DFT results

* W4S5Se3 in Pm, Pm order with 46% unlike pairs: PBE+D3(BJ) energy relative to the Pm order with 25% unlike pairs -1.211 meV/atom